DFT results

Crystal & Space group & Theory & Highest zone-centre vibration of the computed cell [cm⁻¹] \\
\hline
HfTi4Mn & P-1 & PET-OMat-S (machine-learned potential) & 281.7 \\